Li3ScBi2 (I-42d) was studied in hybrid DFT (HSE06), where its theoretical minimum direct energy gap equals 1.68 eV.

Within hybrid DFT (HSE06), AgHgIS (P212121) is found to have a theoretical minimum direct energy gap of 2.28 eV.

AgAu2Bi2K3 (C2/m) was studied in hybrid DFT (HSE06), where its theoretical minimum direct energy gap equals 1.60 eV.

Within r2SCAN+D4, CH2NCl5 (P21/m) is found to have a theoretical minimum direct energy gap of 3.37 eV.

Experimentally, AlCuO2 (R-3m) has a density of 5.06 g/cm³ (delafossite). delafossite AlCuO2 (R-3m) was studied in r2SCANh, where its theoretical minimum direct energy gap equals 3.67 eV and its density equals 5.17 g/cm^3.

Within DFT (r2SCAN), As2BaO6 (I4122) is found to have a theoretical minimum direct energy gap of 3.65 eV.

Within r2SCANh, GeHfO6Sr2 (I4/m) is found to have a theoretical minimum direct energy gap of 6.34 eV, a density of 7.11 g/cm^3 and an energy above the convex hull of competing phases of 7 meV atom⁻¹.

Within r2SCAN+U+rVV10, K2CuMnBr6 (P21/c) is found to have a theoretical minimum direct energy gap of 0.38 eV.